DFT results

monoclinic O6 V2 Zn1 [C2, monoclinic], vanadium-site Mg, on 1 of 8 sublattice sites | PBEsol0 | net magnetic moment of the simulation cell (spin only) 3 μ_B | maximum local spin moment 1.054 μ_B
triclinic Mo1 N3 Sr1 [P1, triclinic], Mo-site Nb (site 1 of 2), on 1 of 6 sublattice sites | TASK | net magnetic moment of the simulation cell (spin only) 1 μ_B | maximum local spin moment 0.297 μ_B
tetragonal Cl4 Fr2 Mn1 [I4/mmm, tetragonal], Cl-site Se (next to 2 Mn), on 1 of 16 sublattice sites | GAM (remark: doubtful) | net magnetic moment of the simulation cell (spin only) 0.477 μ_B | maximum local spin moment 4.503 μ_B
orthorhombic Mg3 Mn1 O4 [Pmmm, orthorhombic], O-site F (site 1 of 3), on 1 of 16 sublattice sites | PBEsol (remark: doubtful) | net magnetic moment of the simulation cell (spin only) 0.002 μ_B | maximum local spin moment 4.241 μ_B
HP3-SiS₂, Si-site Mn, on 1 of 8 sublattice sites | BLYP | net magnetic moment of the simulation cell (spin only) 3.001 μ_B | maximum local spin moment 2.740 μ_B
trigonal Al3 B2 In1 P6 [P3m1, trigonal], neutral missing P atom (site 6 of 6), calculated in a cell of 36 atoms | mBEEF | net magnetic moment of the simulation cell (spin only) 1 μ_B | maximum local spin moment 0.135 μ_B
triclinic Bi1 O7 Y3 [P-1, triclinic], Bi-site Hf (site 2 of 2), on 1 of 4 sublattice sites | r2SCAN | net magnetic moment of the simulation cell (spin only) 1 μ_B | maximum local spin moment 0.447 μ_B
HfO2 [P42/nmc], Co substituting for Hf, 25% Co | r²SCAN+rVV10 | net magnetic moment of the simulation cell (spin only) 5 μ_B | maximum local spin moment 3.239 μ_B